Task: estimate the PBEsol at r²SCAN's lattice result for Al on Si's site next to interstitial Cr in diamond cubic Si (Fd-3m) (charge +1, Cs but nearly C3v symmetry).
Answer: smallest bond length r(Al–Si) at the defect centre (64-site cell, one-point Brillouin-zone sampling) 2.361 angstrom